Computed values

According to HSE06, a vacant Si site near the boundary between Si2N2O and a Si(001) substrate (2.1 Å into the Si from interface 2, at a site bonded to 4 Si) (remark: one site in one model; one charge is only metastable; this method missed its lab check) has a thermodynamic transition level ε(0/-1) relative to the valence band maximum of amorphous Si2N2O of 2.93 eV and a (0/-1) charge transition level below the CBM of amorphous Si2N2O of 2.08 eV.